Calculated properties

When BiO(NO₃) (bismuthyl nitrate) (space group Pcca) is calculated with r2SCAN+rVV10 (remark: without LO-TO splitting), the highest zone-center phonon frequency is 1619 cm-1.
We ran HSE06+SOC on Ba₅Sb₄ (space group Cmce) and found that its undoped Seebeck coefficient (600 K) is 210 μV/K and its undoped Seebeck coefficient (900 K) is 109 μV/K.
We ran r2SCAN+rVV10 on CaRb₄Br₆ (space group R-3c) (remark: without LO-TO splitting) and found that its highest zone-center phonon frequency is 209 cm-1.
When monoclinic lithium stannate is calculated with DFT-r2SCAN, the Frohlich coupling (hole) is 6.3 and the Frohlich coupling (electron) is 2.3.
When electrons in AgBO2 (space group I-42d) is calculated with HSE06+SOC, the highest power factor over relaxation time (300 K) is 2.9 ×10¹⁰ W/(m K² s), the highest power factor over relaxation time (600 K) is 8.1 ×10¹⁰ W/(m K² s) and the highest power factor over relaxation time (900 K) is 15 ×10¹⁰ W/(m K² s).
We ran r2SCAN+U and HSE06 on 12R-FeLiRb₂F₆ and found that its strongest infrared line is 436 cm-1, its strongest infrared line's intensity is 527 km/mol, its total infrared intensity is 2525 km/mol and its highest polar longitudinal frequency is 563 cm-1.
We ran r2SCAN+U on Ni5(SeO3)4Br2 (space group P-1) (at 600 K) and found that its lattice thermal conductivity (a) is 1.8 W/(m K), its lattice thermal conductivity (b) is 1.3 W/(m K) and its lattice thermal conductivity (c) is 0.95 W/(m K).
We ran HSE06+SOC on n-type carriers in PtRuZr₂Sb₂ (space group I-42d) and found that its Seebeck coefficient at 300 K (doping 1e+18 per cm³) is -552 μV/K, its Seebeck coefficient at 300 K (doping 1e+19 per cm³) is -356 μV/K, its Seebeck coefficient at 300 K (doping 1e+20 per cm³) is -172 μV/K and its Seebeck coefficient at 300 K (doping 1e+21 per cm³) is -55 μV/K.
When CdLi₂SiO₄ (space group Pmn2₁) is calculated with DFT-r2SCAN, the electronic permittivity is 3.05, the ionic permittivity is 3.89, the refractive index is 1.75, the birefringence is 0.069, the reflectance below the gap is 0.074 and the electronic polarisability is 8.46 Å³ per formula unit.
When Zn2V3O8 (space group C2/m) (at 300 K) is calculated with r2SCAN+U, the frequency below which heat is carried (50%) is 61 cm-1 and the frequency below which heat is carried (90%) is 223 cm-1.
When Ag2ZnGeS4 (space group Pmn21) is calculated with DFT-r2SCAN (remark: signs depend on the cell's orientation), the piezoelectric stress coefficient (e15) is -0.12 C/m², the piezoelectric stress coefficient (e24) is -0.21 C/m², the piezoelectric stress coefficient (e31) is -0.09 C/m², the piezoelectric stress coefficient (e32) is -0.19 C/m² and the piezoelectric stress coefficient (e33) is 0.31 C/m².
We ran DFT-r2SCAN on monoclinic Cu2SiS3 (space group Cc) (at 300 K) and found that its median free path (heat carriers) is 120 nm, its median speed (heat carriers) is 2.8 km/s and its median lifetime (heat carriers) is 36 ps.